First-principles data

## monoclinic HfO2 (P21/c), As on Hf's site, net spin 0 μB at charge +1 and 1 μB at charge 0
DFT-r2SCAN results
remark: one charge is never the lowest (negative U); from an extrapolated curve; such barriers missed their lab check, and real ones can be far lower
height of the crossing point above the initial-state minimum in the configuration coordinate diagram, electron capture at q = +1: 0.09 eV

## Si (silicon), magnesium at an interstitial site, total magnetic moment 1 μB for q = +1 and 0 μB for q = 0
HISS results
remark: depends on the cell's size; such barriers missed their lab check, and real ones can be far lower
height of the crossing point above the initial-state minimum in the configuration coordinate diagram, electron capture at q = +1: 0.09 eV

## quartz (silica) (P3221, no. 154), platinum at an interstitial site, N↑ − N↓ equivalent to 1 μB at q = -1 and 0 μB at q = -2, higher-lying local minimum at q = -2
DFT-r2SCAN results
remark: one charge is never the lowest (negative U); such barriers missed their lab check, and real ones can be far lower
height of the crossing point above the initial-state minimum in the configuration coordinate diagram, electron capture at q = -1: 0.03 eV
Marcus barrier for conduction-band electron capture by the -1 charge state: 0.00 eV
activation barrier for capture of a hole at charge -2, Marcus model: 2.28 eV

## beta-Si3N4 (P63/m), Sb on N's site, on the N site with 3 Si neighbours at a mean 1.74 Å, net spin 0 μB at charge +4 and 1 μB at charge +3
DFT-HSE06 results
remark: it has rearranged away from the named sites; an unsure charge correction; such barriers missed their lab check, and real ones can be far lower
height of the crossing point above the initial-state minimum in the configuration coordinate diagram, hole capture at q = +3: 0.18 eV
activation barrier for capture of a hole at charge +3, Marcus model: 0.17 eV

## 4H-SiC (P63mc), Mg on Si's site, on the quasi-cubic site of Si, net spin 3 μB at charge +1 and 2 μB at charge 0
DFT-HSE06 results
remark: such barriers missed their lab check, and real ones can be far lower
height of the crossing point above the initial-state minimum in the configuration coordinate diagram, hole capture at q = 0: 0.00 eV
activation barrier for capture of a hole at charge 0, Marcus model: 0.00 eV

## beta-gallium oxide (C2/m, no. 12), tellurium dopant on an oxygen site, O site, CN = 4 (Ga), d_avg = 2.01 Å, M = 0 μB (q = +6), 1 μB (q = +5), metastable at q = +5
DD-r²SCAN results
remark: it has rearranged away from the named sites; the same atoms are lower as another defect; one charge is never the lowest (negative U); an unsure charge correction; one vibration describes it poorly; the host also self-traps holes; such barriers missed their lab check, and real ones can be far lower
height of the crossing point above the initial-state minimum in the configuration coordinate diagram, hole capture at q = +5: 0.10 eV

## GaN (gallium nitride), zinc dopant on a gallium site, total magnetic moment 1 μB for q = 0 and 0 μB for q = -1
DD-r²SCAN results
remark: such barriers missed their lab check, and real ones can be far lower
height of the crossing point above the initial-state minimum in the configuration coordinate diagram, electron capture at q = 0: 1.56 eV